r2SCAN run on R-3c α-Ga2O3 with 1.56% Hf_Ga (Hf concentration 6.5×10²⁰ cm⁻³), periodic array of neutral dopants, at the undoped r2SCAN lattice, site symmetry 3 (remark: not checked against measurements) finished: avg. NN bond length at the Hf atom = 2.057 Å, shortest bond length around Hf = 1.991 Å, length of the longest bond between hafnium and its nearest neighbours = 2.123 Å, Hf displacement from the substitutional site = 0.02 Å, average first-nearest-neighbor (1NN) distance at the host site prior to substitution = 1.999 Å